Q: What does rev-vdW-DF2 on r²SCAN+rVV10 geometries give for V (single atom) / free-standing pristine 1L InSe (remark: not checked against measurements; the highest hop lies on one face, not in the crossing)?
A: The permeation barrier across the sheet, referenced to the lowest-energy site is 1.30 eV.

Task: estimate the DFT-LDA result for wurtzite GaN alloyed with Sc at 16.7% of cation sites, where Sc-containing and Sc-free basal cation planes alternate (single-domain configuration, supercell of Ga<sub>40</sub>Sc<sub>8</sub>N<sub>48</sub>, σ<sub>ij</sub> = 0 for all components) (remark: the same calculation in r2SCAN+rVV10 missed its lab check).
Answer: piezoelectric coefficient d<sub>33</sub> 5.1 pm/V, piezoelectric coefficient d<sub>31</sub> -2.3 pm/V, piezoelectric coefficient d<sub>15</sub> -4.0 pm/V and effective piezoelectric coefficient d33,f of a clamped film along c 3.41 pm/V

Q: What does transition-state theory on ωB97M-V//r²SCAN+rVV10 give for the reaction CH3O3S* + H2O → MeSO3H + OH* at a full inhibitor layer of methanesulfonic acid (bound by MeSO3H + OH* → CH3SO3* + H2O; 3.4 per nm²) on amorphous SiO2 with 4.1 OH per nm² (1.45 nm² cell, gas at 10 Pa) (remark: r2SCAN+rVV10 missed its lab check on layers' densities and losses; one patch of a glass that a learned potential made; the slab has a lower form)?
A: The Arrhenius parameter E<sub>a</sub> for the rate constant from the adsorbed state at 250 °C is 0.86 eV, the log10 of the first-order rate constant for reaction of the adsorbed species, in s⁻¹, at 250 °C is 2.3, the log10 of the back-reaction rate constant in s⁻¹ at 250 °C is 5.8, the Arrhenius activation energy of the gaseous product's desorption step, 250 °C is 0.76 eV, the log10 k<sub>des</sub> (k<sub>des</sub> in s⁻¹) for the gaseous product at 250 °C is 10.4 and the log10 of the reactive sticking probability at 250 °C is -8.5.

Q: What does ωB97M-V//r²SCAN+rVV10 give for the reaction O-H* + RuCp2 → O-Ru(C5H5)* + CpH (first ligand exchange) on hydroxyl-covered α-Al<sub>2</sub>O<sub>3</sub>(0001) surface bearing 15.3 bridging OH groups nm⁻² (1.37 nm² slab cell) (remark: r2SCAN+rVV10 missed its lab check on barriers; a lower path may exist; includes a rearrangement after desorption)?
A: The overall activation energy, largest rise from any state to a later one, with desorption included is 3.78 eV.

Q: What does r²SCAN+rVV10 give for one In atom on free-standing monolayer 1T-SnS2 with one S vacancy in the upper face (where it lands from above)?
A: The Bader charge of In is 0.61 e, the Hirshfeld atomic spin moment, In is 0.00 μ_B, the total spin moment of the cell is 1 μ_B, the shortest In–S interatomic distance is 2.89 angstrom and the shortest In–Sn interatomic distance is 3.05 angstrom.

Q: What does binary-encounter-Bethe (BEB) theory on Hartree-Fock orbitals with an ωB97M-V threshold give for gaseous Al(MeCp) (name: (methylcyclopentadienyl)aluminium) (remark: not checked against measurements)?
A: The Maxwellian electron-impact ionization rate coefficient at T<sub>e</sub> = 2 eV is 1.3e-15 m³/s, the Maxwellian electron-impact ionization rate coefficient at T<sub>e</sub> = 3 eV is 7.1e-15 m³/s, the Maxwellian electron-impact ionization rate coefficient at T<sub>e</sub> = 5 eV is 3.4e-14 m³/s and the Maxwellian electron-impact ionization rate coefficient at T<sub>e</sub> = 10 eV is 1.4e-13 m³/s.

Q: What does RPBE//r²SCAN+rVV10 give for the removal of one surface atom as InH2(g) on initially bare InP(110), after adsorbing 10.9 H per nm² (1.47 nm² cell) (remark: not checked against measurements; a rebuilt layer, which a real surface needn't reach; an upper bound)?
A: The E<sub>rem</sub>, lowest value among the sites found, any ligands sourced from the surface is 3.03 eV.

Q: What does HSE06 hybrid DFT give for the point defect Au<sub>i</sub> in β-trisilicon tetranitride (most favourable atomic arrangement for each defect charge) (remark: not checked against measurements)?
A: The (0/-1) CTL above the VBM is 3.47 eV, the pressure coefficient of the (0/-1) transition level relative to the valence band maximum is -1 meV/GPa and the d(E<sub>C</sub> − E<sub>T</sub>)/dp, 0/-1 level is 14 meV/GPa.